Simulation summary

According to r2SCAN, the (11-22) surface of Ru3B (space group P6322) has a surface energy of 2.09 J/m^2.

At the r2SCAN level, the FeIr₂B (20-21) surface (space group #194) shows a surface energy of 2.24 J/m^2.

According to r2SCAN, the (411) surface of Rb3Ag4F12 (space group Im-3m) has a surface energy of 0.46 J/m^2.

At the r2SCAN level, the Be₅B₁₂ (01-12) surface (space group #160) shows a surface energy of 1.70 J/m^2.

According to r2SCAN+U, the KFePdF₆ (112) surface (space group #139) has a surface energy of 0.64 J/m^2.

At the r2SCAN level, the Mn₇Cu₂Ga₃ (132) surface (space group #71) shows a surface energy of 1.39 J/m^2.

At the r2SCAN+U level, the V₂SiO₄ (120) surface (space group #62) (remark: may be polar) shows a surface energy of 1.51 J/m^2.

At the r2SCAN level, the (110) surface of Cd3NiCr8S16 (space group Cc) (remark: may be polar) shows a surface energy of 0.96 J/m^2.

According to r2SCAN, the La₂Ni₂In (100) surface (space group #55) (no spin) has a surface energy of 1.08 J/m^2.

According to r2SCAN+U, the MnTe₂O₅ (211) surface (space group #133) has a surface energy of 0.58 J/m^2.

At the r2SCAN level, the HfNb₅C₄ (11-1) surface (space group #12) shows a surface energy of 2.62 J/m^2.

At the r2SCAN+rVV10 level, the CdSnSb₂ (110) surface (space group #115) shows a surface energy of 0.56 J/m^2.

At the PBEsol level, the (20-21) surface of AcCoNi4 (space group P-6m2) shows a surface energy of 1.84 J/m^2.

According to PBEsol, the (111) surface of MoMnC (space group P21/c) has a surface energy of 2.76 J/m^2.

According to r2SCAN, the Na₄Li₇Cu₃SnTe₉ (710) surface (space group #20) has a surface energy of 0.29 J/m^2.

At the r2SCAN level, the (210) surface of Ca2Si (space group P4/nmm) (remark: may be polar) shows a surface energy of 0.76 J/m^2.

At the r2SCAN+rVV10 level, the (131) facet of SrHfSe₃ (strontium hafnium selenide) (space group #63) shows a surface energy of 0.72 J/m^2.

At the r2SCAN level, the (001) surface of Mn2Pd2B (space group P4/mmm) (remark: perhaps lowered by a distortion) shows a surface energy of 1.26 J/m^2.

According to r2SCAN, the (110) surface of MnCo3 (space group Fm-3m) has a surface energy of 2.28 J/m^2.

According to r2SCAN, the Fe₅B₃ (112) surface (space group #140) has a surface energy of 2.70 J/m^2.

At the r2SCAN level, the (0001) surface of Ni2Pd3 (space group R-3m) shows a surface energy of 1.25 J/m^2.

According to r2SCAN, the Cs₂CuNbS₄ (130) surface (space group #44) has a surface energy of 0.22 J/m^2.

At the r2SCAN+rVV10 level, the Ba₃Mn₂As₂Te₂ (109) surface (space group #139) shows a surface energy of 0.68 J/m^2.

According to r2SCAN, the Mn₃Co (100) surface (space group #136) has a surface energy of 2.02 J/m^2.

According to r2SCAN, the (211) surface of Mn2PdSi (space group Fm-3m) (remark: perhaps lowered by a distortion) has a surface energy of 1.35 J/m^2.

According to r2SCAN, the SrTh₂H₆ (101) surface (space group #71) has a surface energy of 0.86 J/m^2.

At the r2SCAN+rVV10 level, the NaCu₃Te₂ (10-17) surface (space group #160) (remark: may be polar) shows a surface energy of 0.43 J/m^2.

According to r2SCAN+rVV10, the (01-12) surface of TlGeTe (space group R-3m) (remark: perhaps lowered by a distortion) has a surface energy of 0.26 J/m^2.

At the r2SCAN+rVV10 level, the Be₄As₂S (103) surface (space group #137) shows a surface energy of 0.79 J/m^2.

At the r2SCAN level, the Cd₃InCr₈AsSe₃S₁₂ (100) surface (space group #6) (remark: may be polar) shows a surface energy of 0.88 J/m^2.

At the r2SCAN level, the (10-14) surface of Al3SiBC4 (space group R3m) (remark: may be polar) shows a surface energy of 2.17 J/m^2.

According to r2SCAN, the Rb₂Au₃In (100) surface (space group #51) has a surface energy of 0.43 J/m^2.